Simulation summary

At the optB88-vdW//rev-vdW-DF2 level, the reaction Ru(CH2CHCH2)2(cod)* → Ru(CH2CHCH2)2* + cod* on Ru(0001) precovered with 7.5 O per nm² (1.59 nm² cell, cod: 1,5-cyclooctadiene) (remark: the same calculation in rev-vdW-DF2 missed its lab check on clean surfaces' barriers) shows an activation energy from the adsorbed reactant of 1.55 eV and a transition-state energy referenced to the vapour-phase reactant of -0.11 eV. At the optB88-vdW//rev-vdW-DF2 level, the reaction HI* → H* + I* on Ir(111) precovered with 1.9 (MeCp) per nm² (1.61 nm² cell) (remark: the same calculation in rev-vdW-DF2 missed its lab check on clean surfaces' barriers; the saddle is mainly another motion than the bond's breaking) shows an activation energy from the adsorbed reactant of 0.22 eV and an activation energy of the reverse reaction from the separately adsorbed products of 1.90 eV. According to optB88-vdW//rev-vdW-DF2, the reaction Rh(acac)(cod)* → Rh(CH3C(O)CHC(CH2)O)(cod)* + H* on Rh(211) precovered with 11.2 B per nm² (1.78 nm² cell, acac: acetylacetonate, cod: 1,5-cyclooctadiene) (remark: the same calculation in rev-vdW-DF2 missed its lab check on clean surfaces' barriers; the surface itself rearranges) has an activation energy from the adsorbed reactant of 0.60 eV and a transition-state energy referenced to the vapour-phase reactant of -2.51 eV. At the RPBE//rev-vdW-DF2 level, the reaction MoO2I2* → MoO2I* + I* on Mo(321) precovered with 12.6 NH per nm² (1.11 nm² cell) (remark: it may split as it lands) shows an activation energy from the adsorbed reactant of 0.41 eV.